Simulation summary

Task: estimate the r²SCAN result for the (110) AuCuAl4 surface (Cmme, orthorhombic) (11.0 Å film).
Answer: WF 4.5 eV

Task: estimate the r2SCAN+SOC result for a (11-20) film of NbN (about 8 Å thick, with Zr for the outermost Nb).
Answer: WF 3.7 eV

Q: What does PBEsol give for the (10-10) Ti2CrN3 surface (P-3m1, trigonal) (7.7 Å film)?
A: The WF is 3.7 eV.

Task: estimate the PBE result for the (110) surface of NiCu (Pm-3m) (10.0 Å film).
Answer: WF 4.9 eV

Task: estimate the r²SCAN result for the (010) CaAg surface (Cmcm, orthorhombic) (11.4 Å film).
Answer: WF 2.7 eV

Task: estimate the optB88-vdW result for a thin film exposing the (001) face of ordered Ga0.2Al0.8 (about 12 Å thick ({311} on the underlying cubic axes), with Tl for the outermost Al).
Answer: WF 3.8 eV

Q: What does PBE give for the (110) half-Heusler TiNiSi surface (5.9 Å film)?
A: The WF is 4.2 eV.

Q: What does PBEsol give for the (11-20) ZrNbCN surface (R3m, rhombohedral) (9.6 Å film)?
A: The WF is 3.3 eV.